Calculated properties

Compound; System; Theory; Remark; Basal-plane high-frequency permittivity ε∞,11, 3 ∥ c; High-frequency dielectric constant parallel to the c axis
hexagonal wurtzite Al₀.₇₅Sc₀.₂₅N with a cation-site Be fraction of 2.08% and an anion-site O fraction of 2.08%; fully relaxed Al₃₅Sc₁₂BeN₄₇O supercell, one special quasi-random structure; PBEsol; the same calculation in r2SCAN+rVV10 missed its lab check; 5.15; 5.44
wurtzite ZnO doped with 25% Cd on the cation sites; (0001) film, -1% biaxial strain, one Zn₃₆Cd₁₂O₄₈ SQS; r2SCAN+rVV10; this method missed its lab check; 5.05; 5.12
Al₀.₇₅Sc₀.₂₅N:As (wurtzite, 4.17% of anion sites substituted); fully relaxed Al₃₆Sc₁₂N₄₆As₂ supercell, one special quasi-random structure; r²SCAN; the same calculation in r2SCAN+rVV10 missed its lab check; 5.07; 5.33
ZnO:Se (wurtzite, 8.33% of anion sites substituted); Zn₄₈O₄₄Se₄ supercell, zero stress; PBEsol; the same calculation in r2SCAN+rVV10 missed its lab check; 5.60; 5.84
wurtzite AlN alloyed with Ca and Si at 8.33% and 8.33% of the cation sites, respectively; (0001) film, +2% biaxial strain, one Al₄₀Ca₄Si₄N₄₈ SQS; PBEsol; the same calculation in r2SCAN+rVV10 missed its lab check; 4.79; 4.96
wurtzite ZnO alloyed with Li and Ga at 25% and 25% of the cation sites, respectively; fully relaxed Zn₂₄Li₁₂Ga₁₂O₄₈ supercell, one special quasi-random structure; r2SCAN+rVV10; this method missed its lab check; 3.82; 3.89
wurtzite GaN with Ca on 16.7% of the cation sites and Ti on 16.7% of the cation sites; stress-free, one quasi-random Ga32Ca8Ti8N48 cell; r2SCAN+rVV10; this method missed its lab check; 6.03; 6.17
wurtzite Al₀.₇₅Sc₀.₂₅N doped with 8.33% La on the cation sites; (0001) film, +2% biaxial strain, one Al₃₂Sc₁₂La₄N₄₈ SQS; r²SCAN; the same calculation in r2SCAN+rVV10 missed its lab check; 5.28; 5.43
wurtzite GaN doped with 12.5% B on the cation sites; fully relaxed Ga₄₂B₆N₄₈ supercell, one special quasi-random structure; HSE06; the same calculation in r2SCAN+rVV10 missed its lab check; 5.09; 5.25
wurtzite ZnO doped with 33.3% Sr on the cation sites; fully relaxed Zn₃₂Sr₁₆O₄₈ supercell, one special quasi-random structure; LDA; the same calculation in r2SCAN+rVV10 missed its lab check; 4.37; 4.37
wurtzite GaN alloyed with Zn and Ti at 16.7% and 16.7% of the cation sites, respectively; fully relaxed Ga₃₂Zn₈Ti₈N₄₈ supercell, one special quasi-random structure; r2SCAN+rVV10; this method missed its lab check; 6.17; 6.41
wurtzite Al₀.₆₇Sc₀.₃₃N doped with 8.33% Y on the cation sites; fully relaxed Al₂₈Sc₁₆Y₄N₄₈ supercell, one special quasi-random structure; r²SCAN; the same calculation in r2SCAN+rVV10 missed its lab check; 5.19; 5.38
wurtzite Al₀.₇₅Sc₀.₂₅N doped with 8.33% Ga on the cation sites; (0001) film, +1% biaxial strain, one Al₃₂Sc₁₂Ga₄N₄₈ SQS; LDA; the same calculation in r2SCAN+rVV10 missed its lab check; 5.26; 5.53
wurtzite AlN with Zn on 4.17% of the cation sites and O on 4.17% of the anion sites; stress-free, one quasi-random Al46Zn2N46O2 cell; LDA; the same calculation in r2SCAN+rVV10 missed its lab check; 4.45; 4.67
wurtzite ZnO doped with 8.33% Sr on the cation sites; fully relaxed Zn₄₄Sr₄O₄₈ supercell, one special quasi-random structure; HSE06; the same calculation in r2SCAN+rVV10 missed its lab check; 3.69; 3.73
wurtzite AlN doped with 16.7% Lu on the cation sites; (0001) film, 0% biaxial strain, one Al₄₀Lu₈N₄₈ SQS; r²SCAN; the same calculation in r2SCAN+rVV10 missed its lab check; 4.61; 4.79